According to r2SCAN meta-GGA, TiMn<sub>2</sub>Mg<sub>2</sub> (No. 139) (remark: doubtful) has a volume per atom of 17.9 Å3/atom.
At the AM05 level, ScSbO<sub>4</sub> (No. 88) shows a m<sub>e</sub>* of 0.43 m0.
At the r2SCAN meta-GGA level, NiMo (No. 129) (with the lattice vectors of TaNi) (remark: without LO-TO splitting) shows a highest-frequency Γ mode without LO–TO splitting of 176 cm^-1.
According to DFT-LDA, SnGe<sub>2</sub>SiO<sub>8</sub> (No. 12) has a minimum optical phonon frequency ω<sub>min</sub> at the Γ point (imaginary modes negative) of 155.4 cm^-1.